Computed values

Within HSE06-D3(BJ)//r²SCAN+rVV10, the etch step (*N)2(*NH)SiF + HF(g) + H2O(g) → (*N)(*NH)SiF2 + *NH + H2O(g) (HF breaking the Si-N back bond (to *N), with H2O as the proton's relay) on β-Si3N4(0001) with 6.0 F and 6.0 NH per nm² (1.50 nm² cell) (remark: not checked against measurements; a better way to the gas may need less) is found to have a desorption energy of the gas-phase product of 0.42 eV.
Within RPBE//r²SCAN+rVV10, the reaction Zn-O-H* + AlMe3 → Zn-O-AlMe2* + CH4 (next cycle's ligand exchange; following O-H* + ZnMe2 → O-ZnMe* + CH4 and then O-ZnMe* + H2O → O-Zn(OH)* + CH4; the grafted Zn is bonded to one O and one OH of the surface) on α-cristobalite SiO2(101) slab with 4.9 single Si–OH groups per square nanometer of surface (simulation cell of area 1.63 nm²) (remark: not checked against measurements; includes a rearrangement after desorption) is found to have a desorption energy of the gas-phase product of -0.19 eV.